Computed values

At the ωB97X-D3(BJ) level, gaseous SnMeCl (name: chloro(methyl)tin) shows a Hirshfeld charge q(Sn) of 0.43 e, a Hirshfeld charge of the methyl ligand of -0.16 e and a Hirshfeld charge q(Cl) of -0.27 e.

At the ωB97X-D3(BJ) level, gaseous SnH3Ph (name: trihydrido(phenyl)tin) shows a Hirshfeld charge q(Sn) of 0.39 e, a Hirshfeld charge on each terminal H atom bonded to the central Sn of -0.09 e and a Hirshfeld charge on the phenyl ligand of -0.11 e.

According to ωB97X-D3(BJ), gaseous SnF(OH)3⁺ (doublet, cation of: fluorotrihydroxotin) has a Hirshfeld charge q(Sn) of 1.06 e, a Hirshfeld charge q(F) of -0.20 e, a q$_{min}$ (Hirshfeld, one OH ligand) of -0.05 e, a max. Hirshfeld charge per OH ligand of 0.10 e, a Hirshfeld ρ$_s$(Sn) of 0.00 and a Hirshfeld ρ$_s$(F) of 0.00.

According to ωB97X-D3(BJ), gaseous SnCl3(NC4H8)⁻ (doublet, anion of: trichloro(pyrrolidino)tin) has a Hirshfeld charge q(Sn) of 0.39 e, a Hirshfeld q$_{min}$(Cl) of -0.36 e, a most positive Hirshfeld charge on a single Cl atom of -0.33 e, a Hirshfeld charge on the pyrrolidino ligand of -0.34 e, a Hirshfeld ρ$_s$(Sn) of 0.47 and a lowest spin population on an individual chlorine atom from Hirshfeld analysis of 0.09.